crystal & symmetry & system & theory & remark & result \\
\hline
α-cristobalite SiO2 & - & +1% (100) biaxial strain & PET-OMat-S (machine-learned potential) & - & E_strain 0.221 meV/atom; average of the two in-plane principal stresses (tension taken as positive) 0.393 GPa \\
KClF6 & R-3 & [11-20] axis strained uniaxially by +0.75% & r²SCAN+D3(BJ) & - & E_strain 0.081 meV/atom; applied uniaxial stress (σ > 0 for tension) 0.247 GPa \\
Sc2AgAsSe2 & I-4m2 & +3% strain along [100], no Poisson relaxation & revTPSS & - & E_strain 4.268 meV/atom; applied uniaxial stress (σ > 0 for tension) 2.001 GPa \\
Zn2Mg3Se2Te3 & R3m & +3% (10-10) biaxial strain & PET-MAD-S 1.6 (machine-learned potential) & - & E_strain 12.06 meV/atom; average of the two in-plane principal stresses (tension taken as positive) 2.176 GPa \\
ordered Hf0.5Zr0.5O2 & P-4m2 & strained +4.5% in shear between [001] and [110] & PET-OMAD-S (machine-learned potential) & - & E_strain 2.473 meV/atom; tangential stress 1.533 GPa \\
Si & Ia-3 & -2.4% (001) biaxial strain & GFN1-xTB (tight binding) & - & E_strain 11.64 meV/atom; average of the two in-plane principal stresses (tension taken as positive) -4.075 GPa \\
PbMg2S3 & P-3m1 & +2% (0001) biaxial strain & DFT (r2SCAN) & - & E_strain 6.330 meV/atom; average of the two in-plane principal stresses (tension taken as positive) 2.464 GPa \\
hcp Cd & - & [11-20] axis strained uniaxially by -2.25% & MACE-MPA-0 (machine-learned potential) & - & E_strain 1.758 meV/atom; applied uniaxial stress (σ > 0 for tension) -1.149 GPa \\
Na3H2At & I4/mmm & +2% biaxial strain in the (001) plane & MS-PBEl & - & E_strain 3.170 meV/atom; average of the two in-plane principal stresses (tension taken as positive) 0.986 GPa \\
BiAg2AsO6 & C2 & +2.4% strain along [100], no Poisson relaxation & DFT (LDA) & - & E_strain 5.632 meV/atom; applied uniaxial stress (σ > 0 for tension) 5.454 GPa \\
Al3CuTi2 & R-3m & (11-20) biaxial strain, ε∥ = +2.25%, ε⊥ = 0 & EAM (force field) & doubtful: it relaxed to a cell whose proportions differ from the given one's by over 8% & E_strain 5.822 meV/atom; average of the two in-plane principal stresses (tension taken as positive) 2.605 GPa \\
4H-Ge & P63/mmc & (11-20) biaxial strain, ε∥ = +3.6%, ε⊥ = 0 & PET-MAD-S 1.6 (machine-learned potential) & - & E_strain 24.94 meV/atom; average of the two in-plane principal stresses (tension taken as positive) 4.505 GPa \\
Rh2Co3Ni & C2/m & -1% uniaxial strain along [001] & SevenNet-l3i5 (machine-learned potential) & - & E_strain 0.469 meV/atom; applied uniaxial stress (σ > 0 for tension) -1.191 GPa \\
MgCdS2 & R3m & +1% uniaxial strain along [0001], other dimensions held & DFT (r2SCAN) & - & E_strain 0.598 meV/atom; applied uniaxial stress (σ > 0 for tension) 0.988 GPa \\
Al2Fe2La2C & C2/m & (001) biaxial strain, ε∥ = +1.6%, ε⊥ = 0 & SevenNet-l3i5 (machine-learned potential) & - & E_strain 5.962 meV/atom; average of the two in-plane principal stresses (tension taken as positive) 3.112 GPa \\
Na3Ag3Sb2 & R-3m & -1% uniaxial strain along [0001] & MACE-MPA-0 (machine-learned potential) & - & E_strain 0.408 meV/atom; applied uniaxial stress (σ > 0 for tension) -0.479 GPa \\
TiSiC2 & R3m & [0001] axis strained uniaxially by -0.5% & DFT (r2SCAN) & - & E_strain 0.329 meV/atom; applied uniaxial stress (σ > 0 for tension) -1.719 GPa \\
AlNi7 & I4/mmm & (100) biaxial strain, ε∥ = +1.5%, ε⊥ = 0 & PET-OMat-S (machine-learned potential) & - & E_strain 6.277 meV/atom; average of the two in-plane principal stresses (tension taken as positive) 5.835 GPa \\
Al2BaO4 & P6322 & strained +1.8% in shear between [1-100] and [0001] & DFT (r2SCAN) & - & E_strain 0.422 meV/atom; tangential stress 0.523 GPa \\
TaAgCl6 & R-3 & +0.75% (0001) biaxial strain & BEEF-vdW & - & E_strain 0.011 meV/atom; average of the two in-plane principal stresses (tension taken as positive) 0.207 GPa \\
H4PbNCl3 & R3 & strained +1.12% in shear between [1-100] and [0001] & DFT-PBEsol & - & E_strain 0.074 meV/atom; tangential stress 0.112 GPa \\
α-Ga2O3 & R-3c & +1.5% uniaxial strain along [1-100] & mBEEF & - & E_strain 0.398 meV/atom; applied uniaxial stress (σ > 0 for tension) 4.393 GPa \\
SnCsF2Br & Cm & [010] axis strained uniaxially by +0.75% & DFT-PBEsol & - & E_strain 0.102 meV/atom; applied uniaxial stress (σ > 0 for tension) 0.141 GPa \\
CdSiN2 & I-42d & -2.25% (001) biaxial strain & DFT (r2SCAN) & - & E_strain 8.849 meV/atom; average of the two in-plane principal stresses (tension taken as positive) -5.344 GPa \\